Relaxed structures from a DFT study of an ordered monolayer of the carboxylic acid C7H5F9O2 (R-COOH → RCOO* + ½ H2, R = 1H,1H,2H,2H-perfluorohexyl) on bare Ta(110)

They can include metastable forms, forms that only their symmetry keeps from distorting, and reference structures, such as a clean host or a free molecule. Many lattices were held, and may come from another functional. Learned potentials proposed many of the starting structures, and made any amorphous part.

A slab (14 C, 18 F, 8 H, 4 O and 28 Ta atoms), relaxed in rev-vdW-DF2 with the first 14 atoms held:
72
Lattice="-9.5081 2.6893 0 -0.9508 -5.3786 0 0 0 36" pbc="T T F"
Ta -2.852 -4.034 1
Ta -9.508 -1.345 1
Ta -6.656 -1.345 1
Ta -3.803 -1.345 1
Ta -0.951 -1.345 1
Ta -7.606 1.345 1
Ta -4.754 1.345 1
Ta -7.606 -2.689 3.329
Ta -4.754 -2.689 3.329
Ta -1.902 -2.689 3.329
Ta -8.557 0 3.329
Ta -5.705 0 3.329
Ta -2.852 0 3.329
Ta 0 0 3.329
Ta -6.665 -1.353 5.607
Ta -0.943 -1.368 5.62
Ta -3.795 -1.323 5.597
Ta -5.712 -4.027 5.668
Ta -2.847 -4.047 5.699
Ta -9.513 -1.358 5.676
Ta -7.604 1.349 5.684
Ta -4.661 -2.61 7.914
Ta -5.802 -0.065 7.913
Ta -7.463 -2.679 8.022
Ta -1.835 -2.628 7.973
Ta -8.615 -0.08 7.958
Ta -3.007 -0.072 7.984
Ta -0.086 -0.076 7.954
O -9.015 -1.891 9.309
O -4.669 -4.106 9.445
O -1.699 -4.021 9.55
O -6.06 1.232 9.586
C -9.914 -0.793 9.723
C -5.849 -3.373 9.762
C -5.723 -2.745 11.131
H -4.836 -2.088 11.109
C -9.601 -0.27 11.101
H -8.603 0.205 11.071
H -0.821 -2.161 11.321
H -6.594 -2.099 11.325
H -4.071 0.686 11.833
H -9.036 -2.228 11.898
C -5.568 -3.819 12.226
C -9.637 -1.351 12.192
H -1.162 -4.377 12.379
H -5.596 1.211 12.589
F -3.468 -3.003 12.977
F -7.766 -0.349 13.264
C -4.765 -3.286 13.393
C -9.067 -0.791 13.48
F -5.296 -2.1 13.853
F -9.799 0.305 13.885
F -8.236 -2.875 14.215
F -2.987 0.014 14.15
C -4.677 -4.288 14.583
C -9.018 -1.826 14.643
F -10.288 -2.296 14.84
F -4.994 0.657 14.864
F -2.852 -3.162 15.631
F -7.16 -0.935 15.834
C -4.056 -3.744 15.907
C -8.456 -1.319 16.009
F -4.892 -2.8 16.431
F -9.19 -0.242 16.422
F -2.01 -0.392 16.619
F -6.893 1.878 16.826
C -2.872 0.564 17.023
C -8.481 -2.362 17.175
F -4.039 -0.018 17.376
F -9.75 -2.659 17.527
F -3.302 -4.193 18.107
F -7.85 -1.824 18.244

A slab (14 C, 18 F, 8 H, 4 O and 28 Ta atoms), relaxed in rev-vdW-DF2 with the first 14 atoms held:
72
Lattice="-9.5081 2.6893 0 -0.9508 -5.3786 0 0 0 36" pbc="T T F"
Ta -2.852 -4.034 1
Ta -9.508 -1.345 1
Ta -6.656 -1.345 1
Ta -3.803 -1.345 1
Ta -0.951 -1.345 1
Ta -7.606 1.345 1
Ta -4.754 1.345 1
Ta -7.606 -2.689 3.329
Ta -4.754 -2.689 3.329
Ta -1.902 -2.689 3.329
Ta -8.557 0 3.329
Ta -5.705 0 3.329
Ta -2.852 0 3.329
Ta 0 0 3.329
Ta -5.704 -4.018 5.597
Ta -2.838 -4.047 5.617
Ta -7.619 1.336 5.62
Ta -3.802 -1.36 5.685
Ta -0.953 -1.355 5.679
Ta -9.498 -1.336 5.682
Ta -6.668 -1.339 5.673
Ta -7.698 -2.755 7.926
Ta -0.052 -0.065 7.943
Ta -5.633 0.069 7.929
Ta -2.796 0.056 7.931
Ta -4.89 -2.778 7.955
Ta -1.966 -2.75 7.963
Ta -8.424 0.011 8.056
O -0.463 -1.828 9.365
O -5.633 -1.476 9.401
O -2.664 -1.284 9.544
O -7.966 -1.47 9.612
C -1.381 -0.726 9.699
C -6.783 -0.742 9.818
H -2.325 -4.311 10.801
C -1.127 0.012 11.004
H -0.046 -0.004 11.22
C -6.524 -0.352 11.259
H -5.635 0.302 11.273
H -7.946 1.277 11.578
H -6.243 -1.291 11.773
H -2.929 -0.838 11.906
C -7.668 0.308 12.026
H -8.561 -0.338 12.053
C -1.949 -0.446 12.222
F -4.043 -3.751 12.482
H -1.445 -1.233 12.801
C -3.154 -4.616 13.109
F -1.99 -3.891 13.297
C -7.176 0.557 13.445
F -6.128 1.459 13.402
F -6.698 -0.618 13.991
F -8.638 2.341 13.955
F -3.968 -0.257 14.28
F -9.312 0.273 14.431
C -8.231 1.119 14.438
C -2.787 0.399 14.502
F -4.946 -2.986 14.98
F -1.919 -0.476 15.1
C -3.991 -3.806 15.5
F -2.84 -3.088 15.664
F -7.602 -3.27 15.924
C -7.75 1.297 15.917
F -7.415 0.074 16.421
F -10.09 -2.213 16.517
C -4.452 -4.245 16.932
F -4.524 0.252 16.876
C -8.776 1.925 16.912
F -0.364 -1.544 17.028
F -4.858 -3.146 17.606
F -2.479 0.568 17.611
F -8.185 2.019 18.125

A slab (14 C, 18 F, 8 H, 4 O and 28 Ta atoms), relaxed in rev-vdW-DF2 with the first 14 atoms held:
72
Lattice="-9.5081 2.6893 0 -0.9508 -5.3786 0 0 0 36" pbc="T T F"
Ta -2.852 -4.034 1
Ta -9.508 -1.345 1
Ta -6.656 -1.345 1
Ta -3.803 -1.345 1
Ta -0.951 -1.345 1
Ta -7.606 1.345 1
Ta -4.754 1.345 1
Ta -7.606 -2.689 3.329
Ta -4.754 -2.689 3.329
Ta -1.902 -2.689 3.329
Ta -8.557 0 3.329
Ta -5.705 0 3.329
Ta -2.852 0 3.329
Ta 0 0 3.329
Ta -6.665 -1.354 5.603
Ta -0.941 -1.365 5.624
Ta -3.793 -1.32 5.598
Ta -5.71 -4.026 5.667
Ta -2.848 -4.046 5.701
Ta -9.515 -1.357 5.678
Ta -7.603 1.35 5.679
Ta -4.66 -2.608 7.912
Ta -8.611 -0.073 7.949
Ta -5.8 -0.067 7.902
Ta -7.467 -2.678 8.014
Ta -1.832 -2.627 7.975
Ta -3.005 -0.07 7.995
Ta -0.082 -0.067 7.967
O -9.006 -1.88 9.331
O -4.659 -4.089 9.454
O -1.687 -3.995 9.577
O -6.051 1.227 9.567
C -9.902 -0.774 9.719
C -5.843 -3.375 9.76
C -9.555 -0.15 11.047
H -8.517 0.224 10.964
C -5.806 -2.693 11.108
H -6.631 -1.963 11.121
H -4.875 -2.11 11.194
H -0.685 -1.946 11.161
F -3.362 0.068 11.936
H -9.38 -2.091 12.084
H -5.797 0.975 12.104
C -5.995 -3.627 12.317
C -9.691 -1.053 12.292
H -1.224 -3.767 12.65
C -3.785 1.06 12.804
F -3.689 -3.417 12.915
F -7.458 -0.789 13.049
H -6.374 -3.029 13.158
C -8.784 -0.504 13.376
F -8.872 0.871 13.428
F -4.896 -0.635 14.015
F -2.151 -1.096 14.111
C -4.004 0.393 14.199
F -9.317 -2.369 14.745
C -9.034 -1.033 14.82
C -2.76 -0.186 14.929
F -5.523 -4.058 15.029
F -2.831 -4.557 15.193
F -0.621 -3.077 15.32
F -6.915 -1.811 15.568
F -7.286 0.38 15.654
C -7.852 -0.852 15.825
F -3.787 -2.016 16.108
C -3.068 -0.889 16.296
F -1.897 -1.213 16.888
F -3.752 -0.067 17.123
C -8.249 -0.982 17.331
F -8.998 -2.093 17.528
F -8.941 0.098 17.746
F -7.121 -1.082 18.071

A slab (7 C, 9 F, 4 H, 2 O and 16 Ta atoms), relaxed in rev-vdW-DF2 with the first 8 atoms held:
38
Lattice="5.7048 0 0 -1.9016 5.3786 0 0 0 36" pbc="T T F"
Ta 0.951 1.345 1
Ta 3.803 1.345 1
Ta 0 4.034 1
Ta 2.852 4.034 1
Ta 0 0 3.329
Ta 2.852 0 3.329
Ta -0.951 2.689 3.329
Ta 1.902 2.689 3.329
Ta 3.79 1.347 5.62
Ta 0.946 1.352 5.577
Ta -0.004 4.029 5.697
Ta 2.843 4.039 5.708
Ta 3.064 0.03 8.031
Ta 0.116 0.139 7.969
Ta 1.718 2.535 7.959
Ta 4.566 2.67 7.973
O 3.92 3.978 9.486
O 1.564 3.925 9.557
C 2.728 4.69 9.791
H 2.948 1.184 10.92
H -0.24 0.694 11.186
C 2.798 5.278 11.185
C 3.352 0.457 11.651
H 0.715 5.024 11.765
H 3.14 4.489 11.878
F 4.323 2.284 12.819
F 1.65 2.613 12.755
C 3.511 1.168 12.977
F 1.293 0.6 13.619
C 2.167 1.655 13.601
F 4.13 0.345 13.889
F 0.33 3.687 14.861
C 2.251 2.242 15.047
F 3.127 3.29 15.044
C 0.905 2.757 15.654
F 0.041 1.734 15.831
F 2.711 1.277 15.895
F 1.165 3.317 16.856

A slab (7 C, 9 F, 4 H, 2 O and 16 Ta atoms), relaxed in rev-vdW-DF2 with the first 8 atoms held:
38
Lattice="-5.7048 0 0 -0.9508 -5.3786 0 0 0 36" pbc="T T F"
Ta -5.705 -4.034 1
Ta -2.852 -4.034 1
Ta -3.803 -1.345 1
Ta -0.951 -1.345 1
Ta -4.754 -2.689 3.329
Ta -1.902 -2.689 3.329
Ta -2.852 0 3.329
Ta 0 0 3.329
Ta -3.797 -1.362 5.602
Ta -0.94 -1.329 5.599
Ta -5.713 -4.025 5.706
Ta -2.85 -4.038 5.699
Ta -1.707 -2.607 7.919
Ta -4.577 -2.581 8.015
Ta -3.001 -0.108 7.958
Ta -0.208 -0.059 8.039
O -3.925 -3.943 9.462
O -1.568 -3.955 9.558
C -2.754 -4.687 9.783
H -0.349 -1.376 10.902
C -2.864 -5.249 11.184
H -2.783 -0.55 11.21
C -0.652 -0.606 11.638
H -6.471 -5.277 11.757
H -3.074 -4.411 11.871
F -4.834 -2.837 12.726
F -1.813 -2.332 12.8
C -0.904 -1.293 12.964
C -5.334 -1.906 13.611
F -4.402 -0.91 13.74
F -1.458 -0.406 13.855
F -6.107 -3.821 14.788
F -3.283 -3.463 15.014
C -5.521 -2.606 15
C -4.198 -2.846 15.795
F -0.628 -1.863 15.805
F -3.686 -1.68 16.241
F -4.465 -3.637 16.858

A slab (7 C, 9 F, 4 H, 2 O and 16 Ta atoms), relaxed in rev-vdW-DF2 with the first 8 atoms held:
38
Lattice="5.7048 0 0 -1.9016 5.3786 0 0 0 36" pbc="T T F"
Ta 0.951 1.345 1
Ta 3.803 1.345 1
Ta 0 4.034 1
Ta 2.852 4.034 1
Ta 0 0 3.329
Ta 2.852 0 3.329
Ta -0.951 2.689 3.329
Ta 1.902 2.689 3.329
Ta 0.938 1.35 5.616
Ta 3.799 1.352 5.58
Ta -0.011 4.04 5.708
Ta 2.847 4.029 5.698
Ta 0.211 0.044 8.024
Ta 2.969 0.134 7.974
Ta 4.561 2.542 7.961
Ta 1.708 2.663 7.979
O 1.046 3.95 9.495
O -1.311 3.961 9.543
C -0.123 4.695 9.794
H 3.562 1.097 10.906
H 1.002 0.688 11.226
C -0.142 5.264 11.199
C 3.121 0.415 11.657
H 1.92 4.958 11.808
H -0.482 4.469 11.886
F 2.374 2.419 12.693
F -0.618 2.249 12.833
C 2.973 1.194 12.95
C 4.324 1.466 13.675
F 4.964 0.268 13.83
F 2.153 0.519 13.83
F 3.677 3.386 14.92
F 0.767 3.086 15.041
C 4.25 2.158 15.074
C -0.091 2.374 15.806
F 3.477 1.405 15.909
F 0.475 1.193 16.131
F -0.326 3.067 16.944

A slab (7 C, 9 F, 4 H, 2 O and 16 Ta atoms), relaxed in rev-vdW-DF2 with the first 8 atoms held:
38
Lattice="-5.7048 0 0 -0.9508 -5.3786 0 0 0 36" pbc="T T F"
Ta -5.705 -4.034 1
Ta -2.852 -4.034 1
Ta -3.803 -1.345 1
Ta -0.951 -1.345 1
Ta -4.754 -2.689 3.329
Ta -1.902 -2.689 3.329
Ta -2.852 0 3.329
Ta 0 0 3.329
Ta -0.941 -1.364 5.605
Ta -3.789 -1.33 5.595
Ta -5.699 -4.04 5.699
Ta -2.856 -4.027 5.708
Ta -4.552 -2.611 7.911
Ta -1.707 -2.592 8.024
Ta -3.047 -0.072 8.029
Ta -0.14 -0.109 7.965
O -4.392 -3.971 9.529
O -1.045 -3.943 9.488
C -5.583 -4.698 9.785
H -0.539 -1.303 10.941
C -5.559 -5.249 11.194
H -3.794 -0.613 11.249
C -0.225 -0.502 11.635
H -1.975 -5.122 11.661
H -5.293 -4.42 11.876
F -1.809 -2.701 12.83
F -4.88 -2.162 12.973
C -5.778 -1.104 13.017
F -2.348 -0.658 13.522
C -1.404 -1.647 13.621
F -5.264 -0.171 13.889
F -3.195 -3.661 14.959
C -1.348 -2.119 15.11
F -6.13 -3.118 15.217
C -2.691 -2.654 15.705
F -3.601 -1.661 15.787
F -0.968 -1.071 15.899
F -2.449 -3.122 16.951

A slab (7 C, 9 F, 4 H, 2 O and 20 Ta atoms), relaxed in rev-vdW-DF2 with the first 10 atoms held:
42
Lattice="-6.6556 2.6893 0 -0.9508 -5.3786 0 0 0 36" pbc="T T F"
Ta -2.852 -4.034 1
Ta -6.656 -1.345 1
Ta -3.803 -1.345 1
Ta -0.951 -1.345 1
Ta -4.754 1.345 1
Ta -4.754 -2.689 3.329
Ta -1.902 -2.689 3.329
Ta -5.705 0 3.329
Ta -2.852 0 3.329
Ta 0 0 3.329
Ta -2.847 -4.036 5.634
Ta -4.762 1.348 5.643
Ta -3.802 -1.361 5.673
Ta -6.667 -1.329 5.678
Ta -0.943 -1.345 5.655
Ta -2.809 -0.046 7.904
Ta -5.747 0.056 7.921
Ta -6.653 2.676 7.898
Ta -4.856 -2.69 7.959
Ta -1.911 -2.7 7.97
O -4.415 -0.902 9.276
O -3.287 -2.865 9.585
C -3.137 -1.471 9.687
H -0.946 -2.186 10.775
H -2.567 0.141 10.965
C -2.734 -0.948 11.052
F -7.51 -2.593 11.235
C -1.486 -1.663 11.587
H -3.58 -1.084 11.744
C -0.499 -0.706 12.209
F -5.587 0.208 12.186
F -4.924 -3.154 12.284
H -1.758 -2.428 12.332
C -6.026 1.24 12.977
F -1.11 0.161 13.093
C -5.731 -3.292 13.381
F -6.123 -2.054 13.795
F -6.581 0.709 14.114
F -3.704 0.147 14.305
C -3.922 1.465 14.53
F -3.68 -3.275 14.58
F -4.537 1.612 15.72

A slab (7 C, 9 F, 4 H, 2 O and 20 Ta atoms), relaxed in rev-vdW-DF2 with the first 10 atoms held:
42
Lattice="-6.6556 2.6893 0 -0.9508 -5.3786 0 0 0 36" pbc="T T F"
Ta -2.852 -4.034 1
Ta -6.656 -1.345 1
Ta -3.803 -1.345 1
Ta -0.951 -1.345 1
Ta -4.754 1.345 1
Ta -4.754 -2.689 3.329
Ta -1.902 -2.689 3.329
Ta -5.705 0 3.329
Ta -2.852 0 3.329
Ta 0 0 3.329
Ta -2.85 -4.034 5.638
Ta -4.765 1.349 5.643
Ta -3.806 -1.36 5.676
Ta -6.668 -1.328 5.678
Ta -0.947 -1.344 5.652
Ta -2.825 -0.049 7.911
Ta -0.01 -0.016 7.884
Ta -5.749 0.055 7.929
Ta -4.86 -2.696 7.967
Ta -1.909 -2.694 7.977
O -4.43 -0.922 9.275
O -3.27 -2.856 9.581
C -3.143 -1.456 9.722
H -0.935 -0.005 10.6
C -2.803 -0.978 11.123
H -0.728 -1.68 11.178
C -1.303 -0.753 11.332
H -3.343 -0.032 11.291
H -3.188 -1.721 11.844
F -6.885 -1.398 12.105
F -5.371 1.86 12.43
C -1.003 -0.22 12.717
C -7.112 -2.499 12.9
F -2.715 -4.474 12.975
F -1.325 -1.156 13.679
F -4.996 -0.503 13.809
F -4.316 -2.575 14.075
C -6.664 -2.159 14.358
C -5.195 -1.643 14.509
F -0.835 -3.886 14.859
F -5.812 2.097 15.128
F -4.955 -1.395 15.813

A slab (7 C, 9 F, 4 H, 2 O and 20 Ta atoms), relaxed in rev-vdW-DF2 with the first 10 atoms held:
42
Lattice="-6.6556 2.6893 0 -0.9508 -5.3786 0 0 0 36" pbc="T T F"
Ta -2.852 -4.034 1
Ta -6.656 -1.345 1
Ta -3.803 -1.345 1
Ta -0.951 -1.345 1
Ta -4.754 1.345 1
Ta -4.754 -2.689 3.329
Ta -1.902 -2.689 3.329
Ta -5.705 0 3.329
Ta -2.852 0 3.329
Ta 0 0 3.329
Ta -2.856 -4.044 5.637
Ta -4.744 1.353 5.613
Ta -0.941 -1.353 5.671
Ta -6.654 -1.33 5.698
Ta -3.812 -1.349 5.67
Ta -1.869 -2.74 7.889
Ta -2.814 -0.035 7.943
Ta -0.029 -0.009 7.894
Ta -4.819 -2.748 7.952
Ta -5.658 0.072 7.987
O -3.204 -1.868 9.286
O -5.398 -1.317 9.547
C -4.098 -0.788 9.728
H -3.08 -4.509 10.639
H -1.699 -0.765 11.2
C -3.84 -0.376 11.16
C -2.392 0.075 11.365
H -4.542 0.442 11.396
H -4.079 -1.23 11.82
F -1.456 -3.147 12.129
F -7.426 -2.541 12.452
C -2.14 0.629 12.748
C -1.615 -4.259 12.927
F -3.918 -3.667 12.995
F -2.417 -0.316 13.712
F -6.164 0.428 13.768
F -5.471 -1.62 14.166
C -1.173 -3.9 14.38
C -6.366 -0.675 14.528
F -2.016 -2.947 14.872
F -1.255 -5.017 15.161
F -6.155 -0.35 15.821
